Calculated properties

In the lab, Pd (fcc, Fm-3m) shows a mean surface energy of 2.1 J/m². According to MEAM (force field), a (311)-oriented surface of face-centered cubic palladium (film thickness 8.2 Å) has a surface energy γ of 1.7 J m⁻².
At the DFT-HSE06 level, a (11-20) film of KZnP (about 8 Å thick) shows an electron affinity χ of 2.1 eV.
According to r²SCAN+rVV10, S on the N site in InAl2NAs2 [Cm] (1 of 6 replaced) has a DOS within ~0.4 eV of EF of 0.092 states/eV per atom.
At the DFT-r2SCAN level, Hf3Ti3CuTe2 [P-62m] shows a volume per atom of 19 Å^3/atom.